First-principles data

glassy (SiO2)0.857(B2O3)0.143 was studied in r2SCAN with HSE06's shift (remark: a learned potential made the glass), where its calculated Tauc optical gap equals 8.294 eV and its real part of the refractive index at 633 nm equals 1.458.
Within r2SCAN with HSE06's shift, amorphous Sn65Hf28Zn7 oxide (remark: a learned potential made the glass) is found to have a calculated Tauc optical gap of 3.115 eV and a real part of the refractive index at 633 nm of 2.051.
Within r2SCAN with HSE06's shift, amorphous Ti59Si41 oxide (remark: a learned potential made the glass) is found to have a calculated Tauc optical gap of 4.454 eV and a real part of the refractive index at 633 nm of 1.927.
glassy Si0.71Ca0.19B0.1O0.377N0.922 was studied in r2SCAN with HSE06's shift (remark: a learned potential made the glass), where its calculated Tauc optical gap equals 4.612 eV and its real part of the refractive index at 633 nm equals 1.889.
Within r2SCAN with HSE06's shift, glassy Ga17As23Se60 (remark: a learned potential made the glass; this method failed a lab check: Tauc gap, between like materials) is found to have a calculated Tauc optical gap of 1.499 eV.
Within r2SCAN with HSE06's shift, glassy (La2O3)0.55(Al2O3)0.4(Ta2O5)0.05 (remark: a learned potential made the glass) is found to have a calculated Tauc optical gap of 5.383 eV and a real part of the refractive index at 633 nm of 1.933.
Within r2SCAN with HSE06's shift, glassy (Ta2O5)0.449(HfO2)0.406(ZrO2)0.145 (remark: a learned potential made the glass) is found to have a calculated Tauc optical gap of 4.876 eV and a real part of the refractive index at 633 nm of 2.090.
glassy Sb30Te38Se32 was studied in r2SCAN with HSE06's shift (remark: a learned potential made the glass; this method failed a lab check: Tauc gap, between like materials), where its calculated Tauc optical gap equals 0.855 eV.
glassy (SiO2)0.703(ZrO2)0.216(Al2O3)0.081 was studied in r2SCAN with HSE06's shift (remark: a learned potential made the glass), where its calculated Tauc optical gap equals 5.686 eV and its real part of the refractive index at 633 nm equals 1.614.
glassy Ge8Sb57S35 was studied in r2SCAN with HSE06's shift (remark: a learned potential made the glass; this method failed a lab check: Tauc gap, between like materials), where its calculated Tauc optical gap equals 0.447 eV.
Within r2SCAN with HSE06's shift, glassy (SiO2)0.743(Li2O)0.12(P2O5)0.078(MgO)0.06 (remark: a learned potential made the glass) is found to have a calculated Tauc optical gap of 7.134 eV and a real part of the refractive index at 633 nm of 1.500.
Within r2SCAN with HSE06's shift, glassy (HfO2)0.85(TiO2)0.15 (remark: a learned potential made the glass) is found to have a calculated Tauc optical gap of 4.396 eV and a real part of the refractive index at 633 nm of 2.132.
amorphous Hf65Zr35 oxynitride with 39% N was studied in r2SCAN with HSE06's shift (remark: a learned potential made the glass), where its calculated Tauc optical gap equals 3.245 eV and its real part of the refractive index at 633 nm equals 2.451.
amorphous Si46Ge32Al22 oxide was studied in r2SCAN with HSE06's shift (remark: a learned potential made the glass), where its calculated Tauc optical gap equals 5.474 eV and its real part of the refractive index at 633 nm equals 1.529.
amorphous Si52B29P19 oxide was studied in r2SCAN with HSE06's shift (remark: a learned potential made the glass), where its calculated Tauc optical gap equals 7.779 eV and its real part of the refractive index at 633 nm equals 1.484.
glassy (HfO2)0.85(ZrO2)0.15 was studied in r2SCAN with HSE06's shift (remark: a learned potential made the glass), where its calculated Tauc optical gap equals 5.323 eV and its real part of the refractive index at 633 nm equals 2.108.